Q: What does HSE06 give for a hafnium vacancy (V_Hf) in ferroelectric orthorhombic hafnium oxide (charge-state-specific ground-state geometry) (remark: a doubtful state; not checked against measurements)?
A: The change in formation energy per unit tensile biaxial strain in the (001) plane for charge state -4 with the Fermi level at the valence band maximum is -167 meV/% and the ∂E_form/∂ε for [100] uniaxial loading with free lateral relaxation, tensile strain positive, charge -4, Fermi energy at the VBM is 18 meV/%.

Task: estimate the HSE06 result for chromium replacing aluminum (Cr_Al) in sapphire (alumina) (charge-state-specific ground-state geometry) (remark: the supercell may bias an open shell's anisotropy; not checked against measurements).
Answer: dE_f/dε for biaxial strain in the (001) plane, tension positive, q = 0 -82 meV/% and strain derivative of the defect formation energy under uniaxial tension along [100], charge state 0 -29 meV/%